* monoclinic Cd4ZnSe3STe (space group C2, #5), C2 ordering, 40% unlike pairs: DFT (PBEsol) (remark: doubtful: it relaxed to a cell whose proportions differ from the given one's by over 8%) total energy with respect to the Imm2 configuration with 40% unlike-atom pairs -0.506 meV per atom
* trigonal Sn6Ge5Si (space group P3m1, #156), biaxially strained by -0.8% in the (0001) plane: r2SCAN meta-GGA cell parameter a 4.267 Å, cell parameter along the c axis 21.52 Å, D_calc 5.402 g/cm^3, average nearest-neighbor distance 2.606 Å, smallest first-neighbour distance of germanium 2.493 Å, distance from germanium to the furthest atom in its first coordination sphere 2.658 Å
* tetragonal Ga3Al2As5 (space group I-4m2, #119), biaxially strained by -1% in the (001) plane: r2SCAN meta-GGA cell parameter a 3.974 Å, cell parameter along the c axis 28.55 Å, D_calc 4.697 g/cm^3, average nearest-neighbor distance 2.446 Å, smallest first-neighbour distance of gallium 2.445 Å, distance from gallium to the furthest atom in its first coordination sphere 2.449 Å
* double perovskite Ca3WO6, biaxially strained by +1% in the (100) plane: r2SCAN meta-GGA (remark: doubtful) hole effective mass mh* harmonically averaged over directions 4.196 m_e
* orthorhombic VW3Se8 (space group Pmm2, #25): r²SCAN+D3(BJ) cell parameter a 3.303 Å, cell parameter along the b axis 12.90 Å, cell parameter along the c axis 5.730 Å, D_calc 8.398 g/cm^3, average nearest-neighbor distance 2.510 Å, smallest first-neighbour distance of selenium 2.472 Å
* TiPtAl2 (space group P4/mmm): DFT (PBEsol) K0 150 GPa
* tetragonal LiSc2CSn (space group P4/mmm, #123): vdW-DF (remark: doubtful: it includes the strain energy of another functional's geometry) E_form -0.5 eV atom⁻¹
* monoclinic Cs3Tl2GaO6 (space group C2/m, #12): HSE06 hybrid DFT average electron effective mass 0.30 m_e